First-principles data

We ran ωB97X-D3(BJ) on the transition state of the gas-phase abstraction Ti(N(CH3)2)2Cl2 + SiCl3 → Ti(N(CH3)2)2Cl + SiCl4 (doublet path) and found that its length of the Ti-Cl bond being cleaved is 2.46 Å, its Mayer bond order of the scissile titanium–chlorine bond is 0.49, its forming Si–Cl bond length is 2.14 Å and its Mayer bond order of the developing silicon–chlorine bond is 0.90. When the gas-phase reaction TiCl$_{4}$ + PH$_{3}$ → Ti(PH$_{2}$)Cl$_{3}$ + HCl is calculated with ωB97X-D3(BJ), the Ti–Cl interatomic distance for the bond that reacts in the first reactant is 2.16 Å, the Mayer bond order of the first reactant's reacting titanium–chlorine bond is 1.20, the Hirshfeld atomic charge on titanium in reactant 1 is 0.42 e, the H–P bond length (reacting bond, second reactant) is 1.42 Å and the Mayer bond order of the reacting H-P bond in the second reactant is 0.98.